Calculated properties

Formula & Case & Method & Remark & C 1s core-level shift (CLS) referenced to the C atom with 3 H and one C as neighbors in an isolated AlMe2(OiPr) molecule [eV] & Initial-state part of the C 1s shift (relative to C bonded to 3 H and C in gaseous AlMe2(OiPr)) [eV] & Final-state (screening) part of the C 1s shift (relative to C bonded to 3 H and C in gaseous AlMe2(OiPr)) [eV] \\
\hline
α-quartz SiO2(0001) surface at a geminal hydroxyl coverage of 9.7 nm⁻² & C atom (bonded to 3 H and C; one of 2 alike) of intact adsorbed AlMe2(OiPr), coverage 0.70 per nm² & r²SCAN ΔSCF on r²SCAN+rVV10 geometries & not checked against measurements & -0.47 & 0.21 & -0.68 \\